First-principles data

compound	space group	case	method	remark	surface energy per unit area [J/m2]
TiRuAgAl	#119	(100) face, 3.7 Å film	PET-OMAD-S (machine-learned potential)	-	1.65
ScPd6Ga2	#12	(100) face, 7.6 Å film	HISS	doubtful: it includes the strain energy of another functional's geometry	1.51
lacunar spinel V4GeSe8	-	(001) face, 5.0 Å film	r²SCAN	doubtful: it includes the strain energy of another functional's geometry	0.25
Bi3SeS3	#11	(010) face, 5.7 Å film	PBEsol	-	0.41
CdHg2SeTe2	#44	(100) face, 6.8 Å film	r2SCAN+D3(BJ)+SOC	doubtful: it includes the strain energy of another functional's geometry	0.34
Hf3O	#182	(11-20) face, 13.8 Å film	HSE06	doubtful: it includes the strain energy of another functional's geometry	2.63
Sc3InGaN5	#44	(010) face, 9.0 Å film	r²SCAN	-	1.10
Mg6In2Ga	#189	(10-10) face, 13.9 Å film	r2SCAN+SOC	doubtful: it includes the strain energy of another functional's geometry	0.68
CoPt3	#139	(100) face, 3.8 Å film	PBEsol	-	2.38
PbSnSTe	#8	(010) face, 8.6 Å film	r²SCAN	-	0.21
YNbN2	#194	(11-20) face, 6.3 Å film	HSE06	doubtful: it includes the strain energy of another functional's geometry	2.41
Ti2PtSi2	#127	(100) face, 12.4 Å film	HSE06	doubtful: it includes the strain energy of another functional's geometry	2.19